According to r2SCAN+rVV10, AlN (wurtzite), Y content 16.7% of cation sites ((0001) film, equibiaxial strain +1%, one SQS realization, cell contents Al₄₀Y₈N₄₈) (remark: not checked against measurements) has a static permittivity perpendicular to c (at fixed strain) of 9.30 and a static permittivity along c (at fixed strain) of 11.65.
According to r2SCAN meta-GGA, AlN (wurtzite), In content 33.3% of cation sites ((0001) film, equibiaxial strain +2%, one SQS realization, cell contents Al₃₂In₁₆N₄₈) (remark: not checked against measurements) has a static permittivity perpendicular to c (at fixed strain) of 9.61 and a static permittivity along c (at fixed strain) of 10.96.
According to DFT (PBEsol), wurtzite AlN with 4.17% of the anions replaced by As (Al₄₈N₄₆As₂ cell at its equilibrium lattice parameters) has a static permittivity perpendicular to c (at fixed strain) of 8.78 and a static permittivity along c (at fixed strain) of 10.71.
According to HSE06 hybrid DFT, cation-deficient wurtzite Zn₀.₆₇Mg₀.₃₃O with 2.08% of cation sites vacant to compensate Sn on 2.08% of cation sites (no applied stress, one SQS realization with cell contents Zn₃₀Mg₁₆SnO₄₈) (remark: not checked against measurements) has a static permittivity perpendicular to c (at fixed strain) of 7.21 and a static permittivity along c (at fixed strain) of 8.65.